Computed values

Compound & Symmetry & Functional & Heat of formation [eV atom⁻¹] \\
\hline
Mg2Cd3SSe4 & #160 & PET-MAD-S 1.6 (machine-learned potential) & -1.07 \\
CdGa2GeO6 & #15 & r2SCAN & -1.82 \\